{"compound": "triclinic NaCuCoF5", "space_group": "P-1", "method": "r2SCAN+U", "300 K effective density of valence-band states NV [cm⁻³]": 1.4e+20, "E(VB) − E(VB−1) in the spin channel of the valence-band maximum [eV]": 0.16, "energy spacing ΔE between the α- and β-spin valence-band tops [eV]": 0.15}